First-principles data

Within r2SCAN, TiV<sub>3</sub>C<sub>3</sub> (No. 160) is found to have a mean density of states in a window of roughly ±0.2 eV centred on E<sub>F</sub> of 0.683 states/eV per atom.
CsCl-type neptunium monoselenide was studied in MACE-MPA-0 (machine-learned potential), where its aggregate compressional wave velocity V<sub>P</sub> equals 3.368 km/s, its polycrystalline transverse sound velocity equals 1.700 km/s and its Debye temperature from elastic constants equals 202.5 K.
B<sub>2</sub>PSb (No. 160) was studied in SG4, where its volume equals 14.5 Å³ per atom.
Within rVV10, C3H5NTe2 (P-1) is found to have a volume of 15.0 Å³ per atom.
Within PET-OMat-S (machine-learned potential), Nb<sub>2</sub>MnIr<sub>2</sub>NiAl<sub>2</sub> (No. 115) (remark: without LO-TO splitting) is found to have a highest-frequency Γ mode without LO–TO splitting of 332 1/cm.
Within r2SCAN, Tl2SeCl4Br2 (I4/mmm) (+3% biaxial strain in the (001) plane) is found to have a conduction-band effective mass of 0.49 m0.
Sc3SnN2 (P63/mmc) was studied in PBEsol, where its lowest Γ-point phonon frequency excluding acoustic modes (imaginary reported as negative) equals 59.88 1/cm.
Within PBEsol+SOC, Au<sub>7</sub>Co (No. 225) (using the Ir<sub>7</sub>Co cell parameters) is found to have a mean density of states in a window of roughly ±0.2 eV centred on E<sub>F</sub> of 0.704 states/eV per atom, a largest single-site spin moment (m<sub>max</sub>) of 1.156 μ_B and a largest orbital moment magnitude on any atom of 0.031 μ_B.